Simulation summary

monoclinic MnSbS3 in C2/m, no. 12 / LDA / magnetic moment: 0.00 Bohr magnetons per atom
Co2PF in R3m / rev-vdW-DF2 / magnetic moment: 0.50 Bohr magnetons per atom
hexagonal WVSe4 in P-6m2, no. 187 / LDA / magnetic moment: 0.12 Bohr magnetons per atom
L10 manganese aluminum / LDA / magnetic moment: 1.15 Bohr magnetons per atom
orthorhombic Mg2CoV2O8 in Cmce, no. 64 / PBE+U / magnetic moment: 0.23 Bohr magnetons per atom
cubic CoPdZnIn in F-43m, no. 216, external pressure of 4 GPa / PBEsol / magnetic moment: 0.23 Bohr magnetons per atom
Cr4CN3 in Pm-3m, at 7.5 GPa / LDA (VWN) / magnetic moment: 0.59 Bohr magnetons per atom
MnRh in Pm-3m / MS2 / magnetic moment: 2.05 Bohr magnetons per atom